DFT results

[RPBE] P diffusion along the Σ3 (112)[1-10] symmetric tilt grain boundary in bcc Mo (remark: the same calculation in r2SCAN missed its lab check): energy of substitutional P above the most favourable P configuration there = 0.00 eV, energy of the P–vacancy pair on the Mo lattice sites above the P ground-state configuration there = 2.14 eV, excess energy of interstitial or interstitialcy P over the most favorable P state there = 1.74 eV
[PBEsol] P diffusion in the Cu bulk (remark: the same calculation in r2SCAN missed its lab check): energy of substitutional P above the most favourable P configuration there = 0.00 eV, energy of the P–vacancy pair on the Cu lattice sites above the P ground-state configuration there = 1.01 eV, excess energy of interstitial or interstitialcy P over the most favorable P state there = 2.42 eV